First-principles data

* tetragonal aluminium sulfide (Al<sub>2</sub>S<sub>3</sub>) (space group No. 109): r2SCAN highest phonon frequency at q = 0 for the cell used in the calculation 541.8 cm^-1
* CaZrGe2O7 (space group C2): MACE-MPA-0 (machine-learned potential) highest phonon frequency at q = 0 for the cell used in the calculation 814.4 cm^-1